Computed values

When Cl vacancy in Na3DyCl6 [P21/c] (site 4e at 0.25 0.69 0.42) is calculated with DD-RSH-CAM (remark: 4f levels left out), the (0/+1) donor level above the valence band is 6.76 eV, the (0/+1) donor level below the conduction band is 2.12 eV, the (−1/0) acceptor level above the valence band is 7.14 eV and the (−1/0) acceptor level below the conduction band is 1.74 eV. Measurements on LiNbO3 (R3c) find an electron affinity of 1.5 eV. We ran HSE06 hybrid DFT on the (11-20) facet of ferroelectric lithium niobate [No. 161] (terminated by a half layer of O over a half layer of O and O, from the bulk band edges) and found that its EA is 4.19 eV.